Computed values

CH3C(O)O adsorbed on the Ru(10-11) surface; RPBE//rev-vdW-DF2 (remark: the same calculation in rev-vdW-DF2 missed its lab check); formation energy referenced to gas-phase CH4, H2O and H2: 1.83 eV
polar o-HfO2 with 12.5% of the cations replaced by Y and 3.12% of the O sites left vacant as compensation, zero external stress, single Hf28Y4O62 SQS cell, concerted ferroelectric switching by O migration across the cation layers via Pbcm; HSE06 on r2SCAN+rVV10 geometries (remark: not checked against measurements); switching barrier Eb: 204.1 meV per formula unit
SiH/ScSi(010) adlayer (Sc/Si-terminated substrate, cell axes c < a < b), 1.16 nm² surface supercell; rev-vdW-DF2 (remark: lies above a mixture of thinner and denser layers in rev-vdW-DF2); work function Φ at 5.2 nm⁻²: 4.44 eV; average net Bader charge on each adsorbate at 5.2 nm^-2: -0.52 e
loss of one F atom from adsorbed SiF2N(CH3)2 to the surface, forming SiFN(CH3)2* and F*, on Si-terminated CoSi2(111); RPBE//rev-vdW-DF2; activation energy from the adsorbed reactant: 0.92 eV
amorphous SiO2 with 4.1 OH/nm², reaction O-H* + Zr(NMe2)4 → O-Zr(NMe2)3* + HNMe2 (Zr(NMe2)4 = tetrakis(dimethylamido)zirconium) at a full inhibitor layer of acetic acid (bound by AcOH + OH* → C2H3O2* + H2O; 3.4 per nm²), 1.45 nm² surface unit cell; r2SCAN+rVV10 (remark: not checked against measurements; one patch of a glass that a learned potential made; the slab has a lower form); energy of the adsorbed products relative to the separated reactants: -1.39 eV; overall energy change of reaction from isolated reactants to isolated products: -1.14 eV
antiferroelectric PbZrO3, cadmium-on-lead substitution (Cd_Pb), 4h lattice site, first shell of 8 O atoms, mean neighbour separation 2.73 Å; HSE06 (remark: the host's gap is unsure); (+2/0) level relative to the valence band maximum: 0.47 eV; (+2/0) level's depth below the conduction band minimum: 3.41 eV; (0/−2) level relative to the valence band maximum: 3.11 eV; (0/−2) level's depth below the conduction band minimum: 0.77 eV
amorphous Ga2O3, Ga atom (bonded to 6 O; 2.67 Å from the defect) at interstitial H (charge +1; as a hydroxyl; nearest metals Ga at 2.5 Å, Ga at 2.7 Å, Ga at 2.8 Å, Ga at 2.8 Å and Ga at 2.8 Å); LAK on r2SCAN geometries (remark: such values missed their lab check; a learned potential made the glass); C_Q (e²qQ/h) of ⁷¹Ga: -13.2 MHz
PH2 adsorbed on the Ir(111) surface; rev-vdW-DF2 (remark: this method missed its lab check); formation energy ΔEf with respect to gaseous PH3 and H2: -2.17 eV
bare Cu(111) surface, reaction MoO2Cl2 → MoO2Cl* + Cl* (dissociative adsorption), surface cell area 0.88 nm²; r2SCAN+rVV10 (remark: the saddle covers only a later part of the step); Bader charge of reacting Cu (TS): 0.04 e; Bader charge of reacting Mo (TS): 1.98 e; Bader charge of reacting Cl (TS): -0.55 e
Ir(CH2CHCH2)(CO)2* → Ir(CH2CHCH2)(CO)* + CO* step on the Si-terminated IrSi(011) surface, indexed with b < a < c; harmonic transition-state theory on r2SCAN+rVV10//rev-vdW-DF2 (remark: the same calculation in rev-vdW-DF2 missed its lab check on barriers; the barrier may be too low, as DFT didn't follow the whole path); log10(kf/s⁻¹) at 200 °C: 4.6; log10(kf/s⁻¹) at 300 °C: 6.0; log10(kf/s⁻¹) at 400 °C: 7.0; log10 of the site-normalized backward rate constant in s⁻¹ at unit coverages, 300 °C: 4.0
O–Si bond cleavage in adsorbed SiO on Mo(110), leaving O* and Si*; harmonic transition-state theory on RPBE//rev-vdW-DF2; log10(kf/s⁻¹) at 200 °C: 11.5; log10(kf/s⁻¹) at 300 °C: 11.8; log10(kf/s⁻¹) at 400 °C: 11.9; log10 of the site-normalized backward rate constant in s⁻¹ at unit coverages, 300 °C: 3.7; log₁₀ of the surface reaction probability per collision from the gas phase at 300 °C: 0.0
SiCl(CH3)3 + SiH2 → CH3SiH2SiCl(CH3)CH3 (insertion, gas phase); PBE0-D3(BJ)//ωB97X-D3(BJ); H(products) − H(reactants) at 298 K: -232.6 kJ mol⁻¹
4H-SiC, vanadium-on-carbon substitution, 1 × 10²⁰ cm⁻³ neutral defects at C k sites of the 4H polytype, 3 unpaired electrons each, off-site V after relaxation (similar to a vacancy–interstitial pair); r2SCAN + T-matrix and Boltzmann transport (remark: this method missed its lab check; leaves out scattering by the defect's spin or reorientation); average defect scattering rate of 2 THz phonons from mass contrast alone: 0.15 ns⁻¹; average defect scattering rate of 3 THz phonons from mass contrast alone: 0.87 ns⁻¹; average defect scattering rate of 4 THz phonons from mass contrast alone: 3.5 ns⁻¹; average defect scattering rate of 6 THz phonons from mass contrast alone: 40 ns⁻¹; average defect scattering rate of 8 THz phonons from mass contrast alone: 110 ns⁻¹; average defect scattering rate of 12 THz phonons from mass contrast alone: 45 ns⁻¹
Ge [Fd-3m], in compression along [110], other stresses relaxed; HSE06 on r2SCAN geometries (remark: on a coarse k-mesh that may miss the band edges); Eg at the highest stress reached with r2SCAN: 0.00 eV
tetragonal TaAs [I41md], substrate-free layer, 1.72 nm thick, parallel to the (100) plane, 10-layer slab at 300 K, current in the [010] direction, from site projections within atomic spheres; r²SCAN (remark: very sensitive to the Fermi level); proportion of the total ballistic conductance G_bal on the Ta and As atoms of plane 1 from the top: 13.7 %; proportion of the total ballistic conductance G_bal on the Ta and As atoms of plane 2 from the top: 10.4 %; proportion of the total ballistic conductance G_bal on the Ta and As atoms of plane 3 from the top: 10.9 %; proportion of the total ballistic conductance G_bal on the Ta and As atoms of plane 4 from the top: 7.1 %; proportion of the total ballistic conductance G_bal on the Ta and As atoms of plane 5 from the top: 8.0 %
reaction MoO(OH)* → MoO* + OH* on Mo/Si-terminated tetragonal MoSi2(110); harmonic transition-state theory on rev-vdW-DF2 (remark: this method missed its lab check on barriers); log10(kf/s⁻¹) at 200 °C: -5.6; log10(kf/s⁻¹) at 300 °C: -2.4; log10(kf/s⁻¹) at 400 °C: -0.1; log10 of the site-normalized backward rate constant in s⁻¹ at unit coverages, 300 °C: 8.8
O DB (two Al backbonds) + H near the a-Al2O3/ML-MoS2 interface, 1.8 angstroms inside the Al2O3 (amorphous) from interface 1; r2SCAN+rVV10 (remark: one site in one model; shallow levels aren't counted; a lower structure may be missing); q (stable for all EF in the 1L-MoS2 gap): 0.00 e
bilayer of WSSe (Se-W-S from the bottom) on MoSSe (Se-Mo-S from the bottom) in AbA CbC stacking, stacking notation starts at the bottom, capitals mark anions, common in-plane lattice imposed on the layers; r2SCAN+rVV10 (remark: not checked against measurements); relative energy with respect to AbA BaB stacking: 18.78 meV per unit cell; d_int (distance between the layers' facing atomic planes): 3.270 Å; potential step (top vacuum minus bottom vacuum): -1332.1 mV; interlayer shear frequency ωS in the rigid-layer model: 12.5 cm^-1; rigid-layer breathing mode frequency: 27.2 cm^-1; Δne transferred from the lower to the upper layer: -3.78 ×10¹² cm⁻²
ZnEt2 adsorbed on diamond(100)-(2×1), with one H on each dimer atom, 0.99 intact molecules per nm²; ωB97M-V//r2SCAN+rVV10 (remark: not checked against measurements); electronic adsorption energy ΔE_ads, exothermic negative: -0.60 eV
the gas-phase dissociative ionization e⁻ + Mo(O)EtCl → MoEtCl⁺ + O + 2 e⁻; ωB97M-V//ωB97X-D3(BJ) (remark: not checked against measurements; unsure, as CCSD(T) disagrees; a ground state's spin is unsure); reaction threshold energy from thermochemistry at 0 K: 13.87 eV
cubic Rh [Fm-3m], Zn substituting for Rh at the (111) coherent twin boundary; r²SCAN (remark: not checked against measurements); E_seg at the site nearest the fault plane, negative for binding: -0.079 eV
6-atom Mo nucleus on a substrate-free MoS2 monolayer with one S vacancy for every 16 top S sites, unreacted with the surface; rev-vdW-DF2 (remark: the same calculation in r2SCAN+rVV10 missed its lab check; the flat form isn't level); energy of the heaped or upright form less the flat-lying form: -0.79 eV
gas-phase dissociation PMe2Ph⁺ → PMe2⁺ + Ph; ωB97M-V//ωB97X-D3(BJ) (remark: not checked against measurements); ΔE_diss(0 K): 3.92 eV
clean amorphous InGaZnO4 surface, surface Zn atom (bonded to 3 O, and to Cl of the adsorbate; 1.7 Å below the adsorbate-free surface's top heavy atom) beside reacted SiCl4 (split into Cl3Si (on O and Zn) and Cl (on Ga)), at a coverage of 0.86/nm²; r2SCAN ΔSCF on r2SCAN+rVV10 geometries (remark: its lab check passed, but had no case like this; one small patch, and a learned potential made the glass; its calibration, in a metal, may not carry over; other products may be lower); BE(Zn 2p3/2) relative to E_vac of the surface prior to adsorption (single-line experimental calibration): 1027.64 eV
gas-phase ligand-exchange reaction RuF5 + Zn(C2H5)2 → Ru(C2H5)F4 + Zn(C2H5)F; PW6B95-D3(BJ)//ωB97X-D3(BJ) (remark: not checked against measurements); H(products) − H(reactants) at 298 K: -245.9 kJ mol⁻¹
H scission step AlH2(N(CH3)3)* → AlH(N(CH3)3)* + H* on the Al/Co termination of CoAl(110); RPBE//rev-vdW-DF2; activation energy from the adsorbed reactant: 0.00 eV
hexagonal Au2InGa2 [P63/mmc]; LAK (remark: not checked against measurements); Sharvin conductance per unit area through the (0001) plane: 0.471 ×10¹⁵ S/m²; Sharvin conductance per unit area through the (10-10) plane: 0.668 ×10¹⁵ S/m²; Sharvin conductance per unit area through the (11-20) plane: 0.678 ×10¹⁵ S/m²; Sharvin conductance per unit area through the (10-11) plane: 0.656 ×10¹⁵ S/m²; ballistic conductance per area, mean over all planes: 0.599 ×10¹⁵ S/m²
the reaction RhCp(CO)2* + H* → Rh(CO)2* + CpH* on Si-terminated MnP-type RhSi(011) (axes b < a < c); harmonic transition-state theory on rev-vdW-DF2 (remark: this method missed its lab check on barriers; the path may rise further; a lower path, on which other bonds change too, may exist; only an estimate, as no saddle converged); log10 of the forward rate constant in s⁻¹ at 200 °C, per site at unit coverages: 2.3; log10 of the forward rate constant in s⁻¹ at 300 °C, per site at unit coverages: 4.1; log10 of the forward rate constant in s⁻¹ at 400 °C, per site at unit coverages: 5.3; log10 of the site-normalized backward rate constant in s⁻¹ at unit coverages, 300 °C: -7.4
GaN, interstitial hydrogen atom (H_i), spin magnetic moments of 1 and 0 μB in charge states 0 and -1, respectively; HSE06 (remark: one charge is never the lowest (negative U); such values missed their lab check); 0 K emission peak width (FWHM) for capture of a VBM hole by the -1 charge state: 0.44 eV
TiN(111) with a full monolayer of O at the next-layer N lattice sites and 1/3 ML H bonded to O, reaction O-H* + MoO2Cl2 → O-MoO2Cl* + HCl, lateral cell area 0.93 nm², under 10 Pa of gas; transition-state theory on rev-vdW-DF2//r2SCAN+rVV10 (remark: this method missed its lab check on sticking probabilities; the path was followed in a higher electronic state); log10(k_−1/s⁻¹) for the reverse step at 250 °C: 7.1; decadic logarithm of the reaction probability per incident molecule at 250 °C: -2.8
free-standing (101) slab of nonpolar orthorhombic (Pbcn) ZrO2 with 8 cation layers, indices for (a, b, c) = (5.0, 5.6, 5.2) Å, 3 H2O(ads) per 41 Å² on each side; r2SCAN on r2SCAN+rVV10 geometries (remark: the same calculation in r2SCAN+rVV10 missed its lab check; the Pbcn crystal isn't quite a minimum); surface energy γ (mean of both faces, relative to the crystal and free H2O at 0 K): -0.16 J/m²
orthorhombic Mo2IrB2 [Pnnm], after r2SCAN structural relaxation, unit cell with c < a < b; r2SCAN + spin-orbit coupling; average Fermi velocity: 3.12 ×10⁵ m/s